{"formula": "Ba7AgGa5Se15", "sg": "P31c", "xc": "r2SCAN+rVV10", "energy of formation [eV per atom]": -1.6}
{"formula": "MgZn4O5", "sg": "I-4m2", "xc": "r2SCAN+rVV10", "energy of formation [eV per atom]": -1.9}
{"formula": "AlZr4N3", "sg": "P63/mmc", "xc": "revTPSS", "energy of formation [eV per atom]": -1.5}
{"formula": "AuPO4", "sg": "C2/c", "xc": "r2SCAN", "energy of formation [eV per atom]": -1.4}